DFT results

1. the reaction AlH(iPr-amd)* → AlH* + iPr-amd* on Al/Ni-terminated NiAl(110), iPr-amd: N,N'-diisopropylacetamidinate: rev-vdW-DF2 (remark: the saddle has no imaginary mode on a rigid slab) Al-N distance in the transition state (breaking bond) 3.73 Å, net Bader charge on the adsorbate in the transition state -0.30 e, zero-point correction to the forward barrier -0.04 eV
2. reaction Al(iPr-amd)(C2H5)* → Al(C2H5)* + iPr-amd* on Al-terminated θ-CuAl2(001), iPr-amd: N,N'-diisopropylacetamidinate: rev-vdW-DF2 (remark: DFT didn't follow the whole path) Al-N distance in the transition state (breaking bond) 2.07 Å, magnitude of the transition state's imaginary frequency (rigid slab) 89 cm-1, net Bader charge on the adsorbate in the transition state -0.76 e, zero-point correction to the forward barrier 0.00 eV